DFT results

Within DFT-PBEsol, the coincidence interface of Si-terminated CoSi2(111) with N-terminated WC-type TaN(0001) (lattices matched 7:12 by surface cells, in-plane rotation 10.9°, TaN lattice strained to fit by -2.2% and -2.2%) (remark: not checked against measurements; an idealized interface; its electronic or magnetic state is unsure; a lower structure may exist; the clean interface may be only metastable) is found to have a work of separation for cohesive failure in the CoSi2, leaving its interfacial layer bonded to the other side of 3.22 J m-2.